| crystal | space group | case | theory | d(Cl–C) for the 3 closest C atoms [Å] | radial force constant kr between Cl and each of its 3 nearest C neighbours [eV/Å²] | distance between Cl and its 4th closest C neighbour [Å] | bond-stretching force constant k between Cl and its 4th closest C atom [eV/Å²] |
|---|---|---|---|---|---|---|---|
| cubic C | Fd3̄m | Cl_{C} defect, defect charge +2, spin magnetic moment 1 μB | r2SCAN | 1.73 | 7.9 | 2.05 | 13.4 |